First-principles data

Q: What does GFN1-xTB (tight binding) give for tetragonal gallium aluminum phosphide (GaAl2P3) in I-4m2 ((001) biaxial strain, ε∥ = +2%, ε⊥ = 0)?
A: The E_strained − E_unstrained is 8.107 meV/atom and the average in-plane stress (tensile positive) is 2.858 GPa.

Q: What does r2SCAN give for monoclinic SbFeO3 in Pm (remark: not the ground state)?
A: The lowest zone-centre optic mode frequency (negative when imaginary) is -123.0 cm⁻¹.

Q: What does PBEsol give for monoclinic ordered GaP0.8Sb0.2 in Cm?
A: The lowest zone-centre optic mode frequency (negative when imaginary) is 55.00 cm⁻¹.

Task: estimate the r2SCAN result for monoclinic ordered Lu2Te1.5S1.5 in Pm.
Answer: cell volume per atom 29.0 Å³ per atom

Q: What does PBEsol give for AgCu3In2 in P3m1?
A: The bulk resistivity × MFP, c direction is 9.327 10⁻¹⁶ Ω m².

Task: estimate the PBEsol result for BaSr2NiSi2O8 in P-3m1.
Answer: elastic stiffness coefficient c44 54.30 GPa, highest spin moment of any atom 1.636 μB, isotropic Poisson ratio (VRH) 0.269, longitudinal acoustic velocity (polycrystalline average) 6.180 km/s, transverse elastic wave velocity in the polycrystal 3.476 km/s and θD from elastic constants 492.4 K

Task: estimate the vdW-DF2 result for orthorhombic vanadium titanium tungsten sulfide (V2TiWS8) in Pmm2.
Answer: ΔHf -1.01 eV/atom

Q: What does MACE-MPA-0+D3(BJ) (machine-learned potential) give for rhombohedral potassium bismuth selenide (KBiSe2) in R3m?
A: The arithmetic mean of the Voigt and Reuss shear moduli is 17.63 GPa, the aggregate Young's modulus Y (VRH) is 45.79 GPa, the elastic stiffness coefficient c11 is 60.99 GPa, the elastic stiffness coefficient c12 is 29.62 GPa, the elastic stiffness coefficient c13 is 24.00 GPa and the elastic stiffness coefficient c33 is 64.01 GPa.

Task: estimate the revTPSS result for tetragonal Mg-Sc-Sn compound MgSc2Sn in P4/mmm.
Answer: density of states within about 0.2 eV of the Fermi energy 1.058 states/eV per atom and average electron speed at the Fermi level 2.690 10⁵ m/s

Q: What does HSE06+D3(BJ) give for trigonal NbTiSSe3 in P3m1?
A: The elastic stiffness coefficient c33 is 69.62 GPa, the elastic stiffness coefficient c44 is 12.77 GPa and the isotropic Poisson ratio (VRH) is 0.270.

Q: What does r²SCAN+D3(BJ)-ATM give for monoclinic scandium gallium nitride (ScGa5N6) in Cm?
A: The mh* (harmonic average over directions) is 0.606 m0.

Task: estimate the HSE06 result for orthorhombic Ba-Ca-Mg compound BaCaMg in Imma.
Answer: theoretical energy gap 0.00 eV